First-principles data

Crystal & Space group & System & observed & Method & Remark & Result \\
\hline
Fe2PtPdNi8 & P4/mmm & - & - & BEEF-vdW & - & DOS near EF (about ±0.4 eV) 1.012 states/eV per atom; spin polarisation near the Fermi level -52.73 %; largest local magnetic moment (spin contribution) 2.889 μ_B \\
MgLa2CoO6 & R-3 & - & - & LMBJ & - & largest local magnetic moment (spin contribution) 0.683 μ_B \\
intermetallic SrLa₂Ag & #99 & - & - & DFT (PBEsol) & - & bulk modulus 27 GPa \\
In2S3 & Pbam & sheet, 2 layers & bulk In2S3 (β, tetragonal, spinel type, I41/amd): smallest direct gap 2.03 eV & r2SCAN+D3(BJ) & - & computed lowest direct bandgap 2.053 eV \\
In₆Se₃S₂ & #12 & neutral interstitial sulfur (Sᵢ), calculated in a cell of 33 atoms & - & hybrid DFT (HSE06) & - & DOS near EF (about ±0.4 eV) 0.216 states/eV per atom \\
Ti₂WSi₂ (titanium tungsten silicide) & #127 & neutral tungsten monovacancy (V(W)), 30-atom simulation cell, with respect to the elemental phases & - & DFT-LDA & doubtful: it includes the strain energy of another functional's geometry & energy of formation 2.84 eV \\
ordered HfS₀.₅Te₁.₅ & #12 & - & - & DFT-LDA & - & DOS near EF (about ±0.4 eV) 0.241 states/eV per atom \\
AuAlS₂ (gold aluminum sulfide) & #13 & (010) slab, slab thickness = 10.6 Å & - & hybrid DFT (HSE06) & - & surface energy 0.13 J m⁻² \\
ordered AgTa₀.₂₅Nb₀.₇₅O₃ & #229 & - & - & DFT (r2SCAN) & - & heat of formation -2.09 eV atom⁻¹ \\
CaY3Al8 & R3m & - & - & DFT (PBEsol) & - & DOS near EF (about ±0.4 eV) 0.542 states/eV per atom \\
intermetallic CaPd₂Sn & #59 & neutral palladium monovacancy (V(Pd)), 32-atom simulation cell, with respect to the elemental phases & - & r2SCAN+SOC & doubtful: it includes the strain energy of another functional's geometry & energy of formation 0.95 eV \\
intermetallic Ca₂Rh₃Ni & #166 & platinum substituting for nickel (Pt(Ni)), on 1 of 4 sublattice sites & - & BEEF-vdW & doubtful: it includes the strain energy of another functional's geometry & substitution energy E_sub -1.04 eV \\
GdSnO & P4/nmm & - & - & r2SCAN+SOC & - & largest local magnetic moment (spin contribution) 6.732 μ_B; maximum absolute m_orb over all atomic sites 0.003 μ_B \\
antiperovskite rubidium auride oxide & #221 & neutral hydrogen interstitial (Hᵢ), calculated in a cell of 40 atoms & - & DFT-LDA & doubtful: the moment doesn't fit the electron count, so bands are partly filled on this k-mesh & total spin moment per cell 0.523 μ_B; largest local magnetic moment (spin contribution) 0.147 μ_B \\
CaFe₂BiO₆ (calcium iron bismuth oxide) & #146 & - & - & DFT (PBEsol) & doubtful & G_Hill 66.18 GPa; VRH Young's modulus 172.5 GPa; stiffness matrix element C11 265.4 GPa; stiffness matrix element C12 133.6 GPa; stiffness matrix element C13 88.91 GPa; stiffness matrix element C33 193.6 GPa \\
intermetallic CaPtAl & #62 & (100) slab, slab thickness = 7.1 Å & - & DFT (r2SCAN) & - & E_vac − EF 4.19 eV \\
ordered ZnS₀.₂₅Te₀.₂₅Se₀.₅ & #6 & - & - & hybrid DFT (HSE06) & - & 50th-percentile optical transition energy 6.378 eV \\
ordered Y₃In₀.₇₅Al₀.₂₅ & #123 & neutral indium monovacancy (V(In)) (site 1 of 2), 32-atom simulation cell, with respect to the elemental phases & - & DFT (r2SCAN) & - & energy of formation 4.13 eV \\
CoNi2 & P-3m1 & - & - & PET-OMat-S (machine-learned potential) & - & bulk modulus 194 GPa \\
Ba₂SrNBi & #10 & silicon substituting for bismuth (Si(Bi)), on 1 of 6 sublattice sites & - & BEEF-vdW & doubtful & total spin moment per cell 0.084 μ_B; largest local magnetic moment (spin contribution) 0.002 μ_B \\
Bi₃SbO₂S₄ & #8 & - & - & SevenNet-0 (machine-learned potential) & - & max. Γ phonon freq. (computed cell) 553.8 cm^-1; mixing enthalpy with respect to C2/m Bi₂OS₂ and C2/m Sb₂OS₂ 22.94 meV per atom \\
NiAs-type CuSn & - & palladium substituting for tin (Pd(Sn)), on 1 of 16 sublattice sites & - & PBEsol+DMFT & - & largest paramagnetic-state d-shell local moment at long times 0.011 μ_B; maximum short-time (τ = 0) d-shell moment 0.622 μ_B \\
Sc₃AsSe₂ & #12 & (010) slab, slab thickness = 17.2 Å & - & vdW-DF2 & - & DOS near EF (about ±0.2 eV) 0.640 states/eV per atom \\
ScZr₆N₈ (scandium zirconium nitride) & #225 & neutral nitrogen monovacancy (V(N)) (6-fold site), 30-atom simulation cell, with respect to the elemental phases & - & DFT (PBEsol) & - & energy of formation 4.09 eV \\
BaIr2 & P4332 & neutral Ir vacancy, 24-atom cell & - & DFT (r2SCAN) & doubtful: the cell's symmetry or starting geometry may have kept it from a lower structure & average nearest-neighbor outward relaxation at the defect site -0.678 angstrom; largest host-atom relaxation distance 0.685 angstrom \\
ordered In₀.₇₅Ga₀.₂₅Se₀.₅S₀.₅ & #156 & tin substituting for indium (Sn(In)) (site 4 of 6), on 1 of 18 sublattice sites & - & HSE06+D3(BJ) & - & computed widest band gap in the vicinity of the Fermi level 0.913 eV; computed energy gap between occupied and unoccupied states 0.038 eV; largest local magnetic moment (spin contribution) 0.155 μ_B \\
ditantalum silicide & #62 & (100) slab, slab thickness = 6.7 Å & - & DFT (r2SCAN) & - & average nearest-neighbor distance 2.560 angstrom; slab thickness between the outermost nuclei 5.382 angstrom; shortest nearest-neighbor distance 2.498 angstrom \\
Cs2NiBr5 & I4mm & - & - & DFT (PBEsol) & - & bulk modulus 11 GPa \\
LaYSbBi & #160 & - & - & hybrid DFT (HSE06) & - & DOS near EF (about ±0.4 eV) 0.109 states/eV per atom; G_Hill 33.79 GPa; VRH Young's modulus 84.67 GPa; stiffness matrix element C11 100.2 GPa; stiffness matrix element C12 29.69 GPa; stiffness matrix element C13 41.82 GPa \\
Ta2IrAl3 & P63/mmc & - & - & PET-OMat-S (machine-learned potential) & - & bulk modulus 175 GPa \\
intermetallic Li₂PtAl & #216 & neutral lithium on the platinum site (Li(Pt)), calculated in a cell of 64 atoms & - & HSE03 & - & DOS near EF (about ±0.4 eV) 0.315 states/eV per atom \\
MgPdAu6 & I4/mmm & - & - & PET-OMAD-S (machine-learned potential) & - & G_Hill 34.29 GPa; VRH Young's modulus 95.57 GPa; stiffness matrix element C11 184.1 GPa; stiffness matrix element C12 135.3 GPa; stiffness matrix element C13 131.9 GPa; stiffness matrix element C33 180.0 GPa \\